We ran HSE06 on Mg₄CuGa (I422) (-3% (100) biaxial strain) (remark: doubtful) and found that its energy relative to the unstrained cell is 2.236 meV/atom.

We ran PBEsol on K2PtS2 (Immm) (+1% biaxial strain in the (010) plane) and found that its energy relative to the unstrained cell is 1.412 meV/atom and its mean in-plane stress, positive in tension is 0.951 GPa.

When chalcopyrite ZnGeP₂ ([100], [001] shear strain component = +1.12%) is calculated with LDA, the energy relative to the unstrained cell is 0.523 meV/atom and the shear stress is 0.773 GPa.

We ran PBEsol on Li2O (Fm-3m) (+4.5% shear strain between [001] and [110]) and found that its energy relative to the unstrained cell is 2.964 meV/atom and its shear stress is 2.631 GPa.

When CdHgZn2S4 (Cm) (-0.75% uniaxial strain along [010]) is calculated with PBEsol, the energy relative to the unstrained cell is 0.252 meV/atom and the uniaxial stress, positive in tension is -0.489 GPa.

When Cs4Cu3Ag (Pmm2) (+2% biaxial strain in the (001) plane, other dimensions held) is calculated with r2SCAN, the energy relative to the unstrained cell is 2.858 meV/atom and the mean in-plane stress, positive in tension is 0.563 GPa.

We ran PBEsol on Al₄PAs₂Sb (R3m) (under uniaxial strain of +3% in the [0001] direction) and found that its energy relative to the unstrained cell is 7.821 meV/atom and its uniaxial stress, positive in tension is 3.559 GPa.

We ran r2SCAN on orthorhombic perovskite KNbO₃ (+1.6% (010) biaxial strain, out-of-plane dimension fixed) and found that its energy relative to the unstrained cell is 7.287 meV/atom and its mean in-plane stress, positive in tension is 5.343 GPa.

When ordered Rb₀.₈K₀.₂H (R3̄m) (-3% (0001) biaxial strain, out-of-plane dimension fixed) is calculated with r2SCAN, the energy relative to the unstrained cell is 4.609 meV/atom and the mean in-plane stress, positive in tension is -1.000 GPa.

When Cs₄TlCl₅ (I4) (under uniaxial strain of +1.2% in the [100] direction) is calculated with PBEsol, the energy relative to the unstrained cell is 0.367 meV/atom and the uniaxial stress, positive in tension is 0.250 GPa.

We ran PBEsol on Cs3PS3 (R3m) (+0.75% uniaxial strain along [1-100]) and found that its energy relative to the unstrained cell is 0.079 meV/atom and its uniaxial stress, positive in tension is 0.102 GPa.

When ordered Zn₀.₅Hg₀.₅Te (P3m1) (+3% (112̄0) biaxial strain) is calculated with r2SCAN+SOC, the energy relative to the unstrained cell is 13.33 meV/atom and the mean in-plane stress, positive in tension is 2.217 GPa.

We ran r2SCAN on SrZnO₂ (R3̄m) (+2% (101̄0) biaxial strain, out-of-plane dimension fixed) and found that its energy relative to the unstrained cell is 8.556 meV/atom and its mean in-plane stress, positive in tension is 3.497 GPa.

When HgTe (P4₂/mnm) (+1.5% (001) biaxial strain) is calculated with PBEsol+D3(BJ), the energy relative to the unstrained cell is 2.423 meV/atom and the mean in-plane stress, positive in tension is 0.754 GPa.

We ran PET-OMAD-S (machine-learned potential) on Zr₂Ta₂SiGe (Imma) (+2% (001) biaxial strain, out-of-plane dimension fixed) and found that its energy relative to the unstrained cell is 14.35 meV/atom and its mean in-plane stress, positive in tension is 6.225 GPa.

When BeZnSTe (R3m) (under uniaxial strain of +0.8% in the [0001] direction) is calculated with PBEsol, the energy relative to the unstrained cell is 0.426 meV/atom and the uniaxial stress, positive in tension is 0.970 GPa.

We ran PBEsol on ordered CdSe₀.₅Te₀.₅ (R3m) (under uniaxial strain of +1% in the [0001] direction) and found that its energy relative to the unstrained cell is 0.519 meV/atom and its uniaxial stress, positive in tension is 0.548 GPa.

When C40 CrSi₂ (under uniaxial strain of -3.6% in the [0001] direction) is calculated with MS1, the energy relative to the unstrained cell is 20.62 meV/atom and the uniaxial stress, positive in tension is -16.22 GPa.

We ran PET-MAD-S 1.6 (machine-learned potential) on AlGaNP (P1) (+2.25% strain along [100], no Poisson relaxation) and found that its energy relative to the unstrained cell is 4.580 meV/atom and its uniaxial stress, positive in tension is 4.182 GPa.

When ordered Mg₀.₇₅Zn₀.₂₅O (Cmmm) (-1% (001) biaxial strain) is calculated with PET-MAD-S 1.6 (machine-learned potential), the energy relative to the unstrained cell is 2.247 meV/atom and the mean in-plane stress, positive in tension is -3.871 GPa.

When Cd₂MgHg₂ZnS₆ (Cm) (-1% (001) biaxial strain) is calculated with PBEsol, the energy relative to the unstrained cell is 1.129 meV/atom and the mean in-plane stress, positive in tension is -0.771 GPa.

We ran r2SCAN+D3(BJ) on In₃GaTe₂SeS (Cm) ([001], [010] shear strain component = +4.5%) and found that its energy relative to the unstrained cell is 4.659 meV/atom and its shear stress is 1.054 GPa.

We ran LDA on Si-III (+1% (111) biaxial strain) and found that its energy relative to the unstrained cell is 2.036 meV/atom and its mean in-plane stress, positive in tension is 1.866 GPa.

We ran optB88-vdW on InAl₃SbAs₃ (P3m1) (+1.5% (101̄0) biaxial strain) and found that its energy relative to the unstrained cell is 4.372 meV/atom and its mean in-plane stress, positive in tension is 1.712 GPa.